DFT results

## Pb3CdSn2Se6 (space group Cmmm)
r²SCAN results
density: 7.198 g/cm³
mean distance to the nearest neighbour: 2.927 Å
lattice constant a: 6.082 Å
lattice constant b: 18.04 Å
lattice constant c: 6.077 Å
mean distance from the Se site to its 6 nearest neighbours: 3.031 Å

## ordered Sn0.5Ge0.5O2 (space group Cmmm), (010) plane strained biaxially by +1.5%
PBE results
remark: doubtful: the gap is so narrow that the bands may be inverted
electron effective mass: 0.14 electron masses